DFT results

crystal & system & theory & remark & C_Q (e²qQ/h) of ¹⁷O [MHz] \\
\hline
amorphous In-Ga-O with In:Ga = 1:1 & O atom (bonded to 2 In and 1 Ga; 3.25 Å from the defect) at interstitial H (charge +1; as a hydroxyl; nearest metals Ga at 2.5 Å, In at 2.6 Å, In at 2.9 Å, Ga at 3.1 Å and Ga at 3.2 Å) & LAK on r²SCAN geometries & such values missed their lab check; a learned potential made the glass & 3.07 \\